Task: estimate the ωB97X-D3(BJ) result for gaseous TiCl3(Me-amd)⁻ (doublet, anion of: trichloro(N,N'-dimethylacetamidinato)titanium).
Answer: smallest ∠(Cl–Ti–N) 87 °, widest Cl–Ti–N angle 157 ° and angle N-Ti-N 63 °